{"compound": "zinc-blende GaAs", "space_group": "F-43m", "system": "Si on As's site next to interstitial H, charge 0, atom: As with 4 Ga at 2.41 to 2.47 Å, 3.2 Å from the defect", "method": "DFT (r2SCAN)", "QTAIM atomic charge of As in the ground state [e]": -0.66, "Δq_Bader(As) relative to the pristine bulk [e]": 0.01}
{"compound": "CuAu-type In0.5Ga0.5As", "system": "Zr on the Ga site (Zr_Ga), In and Ga in alternate (001) planes (the real alloy is mostly random), charge +1, atom: As with 1 Ga at 2.49 Å, 1 Zr at 2.60 Å and 2 In at 2.66 Å, 2.6 Å from the defect", "method": "DFT (r2SCAN)", "QTAIM atomic charge of As in the ground state [e]": -0.94, "Δq_Bader(As) relative to the pristine bulk [e]": -0.25}